Rh1 Sb1 Se1 [P213, #198], germanium replacing antimony (Ge_Sb), 1 out of 16 by PET-OMAD-S (machine-learned potential) => substitution energy 0.31 eV
Cu4 Y1 Zn2 (1 0 0) [I4/mmm, #139], 6.4 Å slab by r2SCAN+SOC (remark: doubtful: it includes the strain energy of another functional's geometry) => γ_surf 1.54 J/m^2
Cr3 Mn4 [I4/mmm, #139] by SevenNet-l3i5 (machine-learned potential) => formation enthalpy -0.08 eV atom⁻¹
ZrW4Mo5 [P4/mmm] by PBEsol => lowest zone-centre optic mode frequency (negative when imaginary) 53.31 cm⁻¹